First-principles data

crystal; symmetry; system; functional; energy of cleavage [J/m²]
TeSe2; C2; ultrathin sheet, 2L; rVV10; 0.5
GaSnTe; R-3m; ultrathin sheet, 1 layer thick; DFT-LDA; 0.2
OsTlOCl4; C2/m; ultrathin sheet, 1 layer thick; rVV10; 0.4
HfSn3S5Se3; Pm; ultrathin sheet, 2L; PET-MAD-S 1.6+D3(BJ) (machine-learned potential); 0.3
Bi2SbGaTe6; Pm; ultrathin sheet, 2L; r²SCAN+rVV10; 0.3
nickel selenide; P-3m1; ultrathin sheet, 4L; DFT-LDA; 0.3
BiScTe3; R3m; ultrathin sheet, 1 layer thick; DFT-LDA; 0.4
InSb2Se; R3m; ultrathin sheet, 1 layer thick; r²SCAN+D3(BJ); 0.5
WMoS4; Cmm2; sheet, 3 layers; PET-MAD-S 1.6+D3(BJ) (machine-learned potential); 0.5
Sb4SSeTe4; Cm; ultrathin sheet, 1 layer thick; r²SCAN+D3(BJ); 0.4
WSnS2Te2; Cm; sheet, 1 layer; rVV10; 0.5
LiZnCl3; Cmc2_1; ultrathin sheet, 1 layer thick; DFT-LDA; 0.2
W2Se3Te; P2/m; ultrathin sheet, 2L; r²SCAN+D3(BJ); 0.5
InSe2; C2/m; sheet, 3 layers; r²SCAN+D3(BJ); 0.3
RuSe2; C2/m; sheet, 3 layers; rVV10; 0.5
CuSe2Cl; P2_1/c; ultrathin sheet, 3L; rVV10; 0.4